## CrFeB4(100) surface (Pmmn)
r2SCAN results
electron work function: 4.58 eV

## LiNiAl2 (Fm-3m), (110) surface, no spin
r2SCAN results
electron work function: 3.62 eV